crystal, space group, functional, result, observed
MgNiSi, P63mc, r²SCAN, modulus of elasticity in shear 56 GPa; Young's modulus 142 GPa, -
Ge2Se3, #36, r2SCAN+rVV10, modulus of elasticity in shear 12 GPa; Young's modulus 31 GPa, "Ge2Se3 (amorphous): shear modulus = 8.86 GPa (glass, listed for glass transition range)"
Ti10Sr12GeSiO36, #10, r²SCAN, modulus of elasticity in shear 119 GPa; Young's modulus 295 GPa, -
Hg2AgYCa2O6, #11, r²SCAN, modulus of elasticity in shear 18 GPa; Young's modulus 50 GPa, -
HfAs2, #62, r²SCAN, modulus of elasticity in shear 80 GPa; Young's modulus 198 GPa, -
Tl3Ca, #221, GGA-PBEsol, modulus of elasticity in shear 16 GPa; Young's modulus 43 GPa, -
CuAl7Ta16O48, Cmmm, r²SCAN, modulus of elasticity in shear 121 GPa; Young's modulus 310 GPa, -
Zr2Ta4C5, C2/m, r²SCAN, modulus of elasticity in shear 154 GPa; Young's modulus 385 GPa, -
AsO2, #4, r2SCAN+rVV10, modulus of elasticity in shear 12 GPa; Young's modulus 31 GPa, -
Ca10CO27P6, #1, r²SCAN, modulus of elasticity in shear 34 GPa; Young's modulus 91 GPa, -
Ti2Mo2GeC3, P63/mmc, r²SCAN, modulus of elasticity in shear 132 GPa; Young's modulus 335 GPa, -
Al15AgO24, #146, r²SCAN, modulus of elasticity in shear 149 GPa; Young's modulus 372 GPa, -
Y2CoOs3Si4, P42/nnm, r²SCAN, modulus of elasticity in shear 95 GPa; Young's modulus 240 GPa, -
Au13AgCu8Pd2, #99, r²SCAN, modulus of elasticity in shear 37 GPa; Young's modulus 102 GPa, -
GaInTeSe, #186, r2SCAN+rVV10, modulus of elasticity in shear 17 GPa; Young's modulus 41 GPa, -
K8Sr8PbSn7HCl38F, P1, r2SCAN+rVV10, modulus of elasticity in shear 14 GPa, -
Au5K, #191, GGA-PBEsol, modulus of elasticity in shear 36 GPa; Young's modulus 96 GPa, -
Na3CuO2, Ibam, r²SCAN, modulus of elasticity in shear 32 GPa; Young's modulus 81 GPa, -
Bi3SbS6, P21/m, r2SCAN+rVV10, modulus of elasticity in shear 12 GPa; Young's modulus 31 GPa, -
Zr2Ge2SbTe, #99, r²SCAN, modulus of elasticity in shear 63 GPa; Young's modulus 155 GPa, -
Sn2KGe3, #63, r²SCAN, modulus of elasticity in shear 22 GPa; Young's modulus 55 GPa, -
Ni3Mg2O6, #12, r²SCAN, modulus of elasticity in shear 95 GPa; Young's modulus 237 GPa, -
ordered GaSb0.2As0.8, #82, r2SCAN+rVV10, modulus of elasticity in shear 45 GPa; Young's modulus 111 GPa, -
Mn7SbO12As, #74, r2SCAN+U, modulus of elasticity in shear 48 GPa; Young's modulus 129 GPa, -
ZnS, P42/mnm, r²SCAN, modulus of elasticity in shear 22 GPa; Young's modulus 61 GPa, "ZnS (F-43m): Young's modulus = 73.8 GPa (multispectral grade, hot isostatically pressed); ZnS (phase not stated): shear modulus = 31 GPa (polycrystal, 298 K)"
Ta9Cr3S16, #164, r²SCAN, modulus of elasticity in shear 67 GPa; Young's modulus 165 GPa, -
Lu2HgO4, C2/m, r²SCAN, modulus of elasticity in shear 54 GPa; Young's modulus 143 GPa, -
TaSc4C4Br, #166, r²SCAN, modulus of elasticity in shear 98 GPa; Young's modulus 240 GPa, -
Rb2AgSbTe4, Fddd, r2SCAN+rVV10, modulus of elasticity in shear 7 GPa; Young's modulus 18 GPa, -
Sc4LaSr2Sb4S3, #139, r²SCAN, modulus of elasticity in shear 39 GPa; Young's modulus 98 GPa, -
Nb4P2S21, #5, r2SCAN+rVV10, modulus of elasticity in shear 9 GPa; Young's modulus 24 GPa, -
L12 Al3Sc, #221, r²SCAN, modulus of elasticity in shear 80 GPa; Young's modulus 188 GPa, "shear modulus = 68 GPa (L1_2, 298 K), Young's modulus = 166 GPa (L1_2, 298 K)"